Computed values

Formula & Theory & Remark & Reaction energy for dissociation at 0 K [eV] \\
\hline
gas-phase fragmentation of the PtBr(CO)⁻ anion to Pt(CO)⁻ and atomic bromine & ωB97M-V//ωB97X-D3(BJ) & not checked against measurements; unsure, as CCSD(T) disagrees; includes a large, rough spin-orbit shift & 5.11 \\